Simulation summary

Crystal  Space group  Method  Result
Y5MgAg4  P4/mmm  r²SCAN  mean Y Bader volume 18.4 Å³; mean Mg Bader volume 28.3 Å³; mean Ag Bader volume 31.3 Å³
Sc$_{6}$Ag$_{5}$Bi  Immm  r²SCAN  mean Sc Bader volume 12.4 Å³; mean Ag Bader volume 28.0 Å³; mean Bi Bader volume 34.7 Å³
tetragonal Ba$_{2}$MgSi$_{2}$O$_{7}$  -  r²SCAN  mean Ba Bader volume 24.3 Å³; mean Mg Bader volume 5.3 Å³; mean Si Bader volume 2.9 Å³; mean O Bader volume 17.5 Å³
NaGeSbO$_{5}$  C2/c  r²SCAN  mean Na Bader volume 8.4 Å³; mean Ge Bader volume 7.7 Å³; mean Sb Bader volume 8.7 Å³; mean O Bader volume 14.8 Å³
K$_{2}$Ge$_{3}$Cl$_{8}$  C2/m  r²SCAN+rVV10  mean K Bader volume 21.3 Å³; mean Ge Bader volume 16.6 Å³; mean Cl Bader volume 32.8 Å³
K2CaMgH6  Fm-3m  r²SCAN  mean K Bader volume 20.9 Å³; mean Ca Bader volume 14.1 Å³; mean Mg Bader volume 6.0 Å³; mean H Bader volume 14.6 Å³
WMo4  I4/m  r²SCAN  mean W Bader volume 16.8 Å³; mean Mo Bader volume 15.4 Å³
Cs$_{2}$NaGaF$_{6}$  R$\bar{3}$m  r²SCAN  mean Cs Bader volume 32.4 Å³; mean Na Bader volume 8.0 Å³; mean Ga Bader volume 6.5 Å³; mean F Bader volume 14.9 Å³
Ca$_{2}$MgO$_{3}$  Immm  r²SCAN  mean Ca Bader volume 11.1 Å³; mean Mg Bader volume 5.2 Å³; mean O Bader volume 15.6 Å³
CoNi  Pmma  r²SCAN  mean Co Bader volume 10.4 Å³; mean Ni Bader volume 10.8 Å³
La$_{3}$Fe$_{2}$Al$_{3}$  C2/m  r²SCAN  mean La Bader volume 24.8 Å³; mean Fe Bader volume 21.3 Å³; mean Al Bader volume 23.6 Å³
V4MoS8  P63/mmc  r²SCAN  mean Mo Bader volume 13.5 Å³; mean V Bader volume 9.3 Å³; mean S Bader volume 20.7 Å³
FePd$_{3}$  Imm2  r²SCAN  mean Fe Bader volume 10.8 Å³; mean Pd Bader volume 15.7 Å³
In$_{5}$Sn$_{7}$  Pmm2  r²SCAN  mean In Bader volume 26.0 Å³; mean Sn Bader volume 27.6 Å³
NpVF$_{6}$  Fm$\bar{3}$m  r²SCAN+U  mean Np Bader volume 17.4 Å³; mean V Bader volume 10.0 Å³; mean F Bader volume 17.0 Å³
SrZn$_{2}$GaGe  Imm2  r²SCAN  mean Sr Bader volume 18.8 Å³; mean Zn Bader volume 18.3 Å³; mean Ga Bader volume 19.8 Å³; mean Ge Bader volume 25.4 Å³
Sr$_{2}$AlS$_{8}$O$_{28}$  P2$_{1}$/c  r²SCAN  mean Sr Bader volume 16.8 Å³; mean Al Bader volume 3.1 Å³; mean S Bader volume 3.7 Å³; mean O Bader volume 16.1 Å³
FeRuIrGe  F$\bar{4}$3m  r²SCAN  mean Fe Bader volume 9.4 Å³; mean Ru Bader volume 15.2 Å³; mean Ir Bader volume 17.8 Å³; mean Ge Bader volume 11.8 Å³
Mn$_{4}$CoRu$_{3}$  P4/mmm  r²SCAN  mean Mn Bader volume 10.3 Å³; mean Co Bader volume 12.9 Å³; mean Ru Bader volume 16.6 Å³
BaAgZnGa$_{2}$  I$\bar{4}$m2  r²SCAN  mean Ba Bader volume 26.3 Å³; mean Ag Bader volume 23.3 Å³; mean Zn Bader volume 19.6 Å³; mean Ga Bader volume 22.1 Å³
monoclinic Cs4CuAgAs2 (cesium copper silver arsenide)  C2/m, #12  r²SCAN+rVV10  mean Cs Bader volume 37.2 Å³; mean Cu Bader volume 23.8 Å³; mean Ag Bader volume 29.2 Å³; mean As Bader volume 37.6 Å³
YZn$_{11}$Si  C2/m  r²SCAN  mean Y Bader volume 16.2 Å³; mean Zn Bader volume 14.8 Å³; mean Si Bader volume 17.9 Å³
BaAuF  Cmcm  r²SCAN+rVV10  mean Ba Bader volume 24.5 Å³; mean Au Bader volume 32.7 Å³; mean F Bader volume 14.5 Å³
HgGa$_{2}$TeSe$_{3}$  P1  r²SCAN+rVV10  mean Hg Bader volume 26.7 Å³; mean Ga Bader volume 15.5 Å³; mean Te Bader volume 37.0 Å³; mean Se Bader volume 31.7 Å³
SbSe$_{2}$  R$\bar{3}$m  r²SCAN+rVV10  mean Sb Bader volume 19.7 Å³; mean Se Bader volume 30.2 Å³
Ir$_{2}$HfIn  I4/mmm  r²SCAN  mean Ir Bader volume 20.6 Å³; mean Hf Bader volume 12.0 Å³; mean In Bader volume 14.2 Å³
SrScGa  P4/nmm  r²SCAN  mean Sr Bader volume 31.0 Å³; mean Sc Bader volume 14.4 Å³; mean Ga Bader volume 38.6 Å³
Sc2CuAu  Fm-3m  r²SCAN  mean Sc Bader volume 11.2 Å³; mean Cu Bader volume 20.9 Å³; mean Au Bader volume 29.5 Å³
TbNi2Ge2  I4/mmm  r²SCAN  mean Tb Bader volume 16.6 Å³; mean Ni Bader volume 13.7 Å³; mean Ge Bader volume 17.8 Å³
K3Ce2HgS6  C2/m  r²SCAN+rVV10  mean K Bader volume 21.1 Å³; mean Ce Bader volume 19.4 Å³; mean Hg Bader volume 23.1 Å³; mean S Bader volume 32.5 Å³
RhPtCuZn  F$\bar{4}$3m  r²SCAN  mean Rh Bader volume 15.4 Å³; mean Pt Bader volume 17.9 Å³; mean Cu Bader volume 10.2 Å³; mean Zn Bader volume 9.9 Å³
Ca$_{4}$NBr$_{5}$  C2/m  r²SCAN+rVV10  mean Ca Bader volume 13.4 Å³; mean N Bader volume 23.7 Å³; mean Br Bader volume 37.0 Å³